Calculated properties

hexagonal SrRu₂O₆ (P6₃/mcm, no. 193) by r²SCAN -> bulk modulus 105 GPa
Ba5YC6 (C2/m), -1.5% uniaxial strain along [010] by GGA-PBEsol -> volume 22 Å³/atom
CaAg6Ge2 (P4/mmm), +2% biaxial strain in the (001) plane by HSE -> theoretical band gap 0.0 eV
rhombohedral Mg₂LaBiO₆ (R3, no. 146), ordering with R3 symmetry, 50% of pairs unlike by r²SCAN -> formation energy -2.4 eV/atom
hexagonal cesium cobalt trichloride (CsCoCl₃) (P6₃/mmc, no. 194), ε_biax = +2.25% in the (0001) plane, all other strains zero by MACE-MPA-0 (machine-learned potential) -> energy relative to the unstrained cell 2.548 meV/atom, mean in-plane stress, positive in tension 0.584 GPa
orthorhombic HfTi₅Ga₂O₂ (Amm2, no. 38) by GGA-PBEsol (remark: without LO-TO splitting) -> highest zone-center phonon 520 cm-1
tetragonal Cs₃MnO₄ (I-42m, no. 121) by PBEsol+SOC -> largest spin moment on one atom 1.573 μB, largest orbital moment on one atom, in size 0.035 μB
tetragonal Hf₃TaTi₄ (P4/mmm, no. 123), at the lattice parameters of Hf₃TaMn₄ by TM -> density of states within about 0.2 eV of the Fermi level 1.392 states/eV per atom
trigonal Co₈NiIr (P3m1, no. 156) by PET-OMat-S (machine-learned potential) -> bulk modulus 180 GPa
monoclinic Mg₂ZnCdO₄ (C2/m, no. 12) by HSE06+BSE -> reflectance at 589 nm 12.06 %, refractive index at 589 nm 2.064
CuCo2Sn2 (Pmma), +1.6% biaxial strain in the (100) plane by GGA-PBEsol -> lattice constant a 5.115 Å, lattice constant b 4.131 Å, lattice constant c 7.191 Å, density 9.155 g/cm³, mean distance to the nearest neighbour 2.547 Å, shortest distance from Sn to its first shell of neighbours 2.532 Å
wurtzite ZnO (P63mc), +2.4% biaxial strain in the (10-10) plane by r²SCAN -> theoretical smallest direct gap 1.103 eV [measured: unstrained ZnO (P63mc): band gap 3.2 eV (300 K)]
Pb4Cd2O4BrCl3 (P1), -0.75% biaxial strain in the (010) plane by r2SCAN+rVV10 -> volume 22 Å³/atom
tetragonal NaInSe₂ (I-42d, no. 122) by PET-MAD-S 1.6+D3(BJ) (machine-learned potential) -> elastic constant C11 51.90 GPa, elastic constant C12 25.70 GPa, elastic constant C13 26.93 GPa, elastic constant C33 22.19 GPa, elastic constant C44 11.88 GPa
trigonal Ta₂SnS₄Se₂ (P3m1, no. 156) by HSE06+D3(BJ) -> density of states within about 0.2 eV of the Fermi level 0.476 states/eV per atom
triclinic C₁₆H₄Cl₄N₄ (P-1, no. 2) by HSE06+D3 -> theoretical band gap 2.4 eV
orthorhombic CdPb₃SSe₃ (Immm, no. 71), ordering with Imm2 symmetry, 42% of pairs unlike by MS2 (remark: doubtful: the gap is so narrow that the bands may be inverted) -> hole mass (harmonic mean over directions) 0.103 m_e
triclinic C₅₀H₄₈N₆O₂ (P-1, no. 2) by mBEEF (remark: doubtful) -> hole mass (harmonic mean over directions) 3.581 m_e
ScGeBiTe4, sheet, +0.5% biaxial strain in its plane by HSE -> theoretical smallest direct gap 1.259 eV, hole mass (harmonic mean over directions) 0.425 m_e, energy relative to the unstrained cell 0.331 meV/atom, mean in-plane stress, positive in tension 0.569 N/m
trigonal Ta₂WS₄Te₂ (P3m1, no. 156) by r2SCAN+D3(BJ) -> density of states within about 0.2 eV of the Fermi level 0.718 states/eV per atom
monoclinic CuSn₂As₃ (Cc, no. 9), +3% shear, axes [100] and [010] by SOGGA11 -> energy relative to the unstrained cell 1.817 meV/atom, shear stress 0.738 GPa
tetragonal V₇Ni (I4/mmm, no. 139) by BEEF-vdW -> volume 13 Å³/atom
GdY3Al4O12 (Pm), on the lattice of GdY3Sc4O12 by HISS -> magnetic moment 0.3 μB/atom
RbKAgP (P21/m) by SevenNet-l3i5 (machine-learned potential) -> bulk modulus 16 GPa